Simulation summary

* free-standing (010) slab of monoclinic (P21/c) ZrO2 with 6 cation layers, peroxide-type oxygen adsorption on both sides, 1 O per side per 27 Å² cell: r2SCAN+rVV10 (remark: not checked against measurements) average bond length in cation layer 1 from the surface (averaged over both surfaces) 2.146 Å, average bond length in cation layer 2 from the surface (averaged over both surfaces) 2.150 Å, average bond length in cation layer 3 from the surface (averaged over both surfaces) 2.136 Å
* freestanding HfO2 membrane with (111) faces and 5 cation layers, derived from the centrosymmetric Pbcn polymorph, Miller indices referred to a 4.9 × 5.7 × 5.2 Å cell, 2 H2O adsorbed per 48 Å² surface cell on each side: r2SCAN+rVV10 (remark: not checked against measurements) average bond length in cation layer 1 from the surface (averaged over both surfaces) 2.074 Å, average bond length in cation layer 2 from the surface (averaged over both surfaces) 2.081 Å, average bond length in cation layer 3 from the surface (averaged over both surfaces) 2.080 Å
* polar o-phase (Pca21) Hf0.5Zr0.5O2 (111) film with 4 layers of metal ions and vacuum on both sides, polar axis along c, alternating Hf and Zr planes, clean surfaces: r2SCAN+rVV10 (remark: not checked against measurements) mean nearest-neighbor cation–anion distance in cation layer 1 from the polarization's positive face 2.110 Å, mean nearest-neighbor cation–anion distance in cation layer 2 from the polarization's positive face 2.129 Å, mean nearest-neighbor cation–anion distance in cation layer 3 from the polarization's positive face 2.134 Å, mean nearest-neighbor cation–anion distance in cation layer 4 from the polarization's positive face 2.115 Å
* free-standing (110) film of 3 cation layers cut from zinc blende (F-43m) ZnO, indexed with a = 4.5 Å, b = 4.5 Å, c = 4.5 Å, no adsorbates: r2SCAN+rVV10 (remark: not checked against measurements) average bond length in cation layer 1 from the surface (averaged over both surfaces) 1.880 Å, average bond length in cation layer 2 from the surface (averaged over both surfaces) 1.971 Å
* unsupported 5-cation-layer slab model of the (111) surface of cubic fluorite CeO2 (Fm-3m), O → 2 F substitution, 1 per 51 Å² on each side: r2SCAN+rVV10 (remark: not checked against measurements) average bond length in cation layer 1 from the surface (averaged over both surfaces) 2.309 Å, average bond length in cation layer 2 from the surface (averaged over both surfaces) 2.349 Å, average bond length in cation layer 3 from the surface (averaged over both surfaces) 2.350 Å
* a free-standing (001) film of 4 cation layers cut from α-PbO2-type (Pbcn) TiO2, indexed on a 4.5 × 5.5 × 4.9 Å cell, bare: r2SCAN+rVV10 (remark: not checked against measurements) average bond length in cation layer 1 from the surface (averaged over both surfaces) 1.872 Å, average bond length in cation layer 2 from the surface (averaged over both surfaces) 1.931 Å
* (100) slab in vacuum with 4 cation layers cleaved from bulk rock-salt GaN (space group Fm-3m), no adsorbates: r2SCAN+rVV10 (remark: not checked against measurements) average bond length in cation layer 1 from the surface (averaged over both surfaces) 2.101 Å, average bond length in cation layer 2 from the surface (averaged over both surfaces) 2.110 Å
* free-standing β-Ga2O3 (001) slab (C2/m phase) with 6 cation layers, 2×1 slab with H2O adsorbed on both sides, 4 per 37 Å² on each, indexed to a 12.2 × 3.0 × 5.8 Å cell: r2SCAN+rVV10 (remark: not checked against measurements) average bond length in cation layer 1 from the surface (averaged over both surfaces) 1.929 Å, average bond length in cation layer 2 from the surface (averaged over both surfaces) 1.930 Å, average bond length in cation layer 3 from the surface (averaged over both surfaces) 1.930 Å
* a free-standing (100) film of 5 cation layers cut from rock salt (Fm-3m) MgO, bare: r2SCAN+rVV10 (remark: not checked against measurements) average bond length in cation layer 1 from the surface (averaged over both surfaces) 2.091 Å, average bond length in cation layer 2 from the surface (averaged over both surfaces) 2.098 Å, average bond length in cation layer 3 from the surface (averaged over both surfaces) 2.093 Å
* unsupported 8-cation-layer slab model of the (0001) surface of α-Al2O3 (corundum, R-3c), indexed with a = 4.8 Å, b = 4.8 Å, c = 13.0 Å, no adsorbates: r2SCAN+rVV10 (remark: not checked against measurements) average bond length in cation layer 1 from the surface (averaged over both surfaces) 1.798 Å, average bond length in cation layer 2 from the surface (averaged over both surfaces) 1.901 Å, average bond length in cation layer 3 from the surface (averaged over both surfaces) 1.903 Å, average bond length in cation layer 4 from the surface (averaged over both surfaces) 1.898 Å